Simulation summary

KCaCO3F (P-6m2, hexagonal)
functional: PBE
electron band mass: 0.61 m₀

KTiSn2O6 (potassium titanium tin oxide) (Amm2, orthorhombic)
functional: SevenNet-0 (machine-learned potential)
B0: 51 GPa

Hf2ZrC3 (hafnium zirconium carbide) (P21/m, monoclinic)
functional: PBE
enthalpy of formation: -1.01 eV per atom

GeBi2Te4, isolated sheet, +1.6% biaxial strain in its plane
functional: r2SCAN
remark: without LO-TO splitting
ω_max(Γ): 171 cm^-1

Fe2IrAl intermetallic (P4/mmm, tetragonal)
functional: PBEsol
remark: doubtful
unit cell dimension c: 6.977 angstrom

CdZnSSe (Pmm2, orthorhombic), -0.8% uniaxial strain along [001]
functional: Stillinger-Weber (force field)
strain energy: 0.359 meV/atom
uniaxial stress (tension positive): -0.604 GPa

GeScSbSe2Te2 (I-4m2), +1.2% uniaxial strain along [001]
functional: r2SCAN
strain energy: 1.467 meV/atom
uniaxial stress (tension positive): 1.413 GPa

Mn2P2S3Se3 (R3, rhombohedral), -0.5% biaxial strain in the (0001) plane
functional: vdW-DF-cx
magnetic moment: 0.00 Bohr magnetons per atom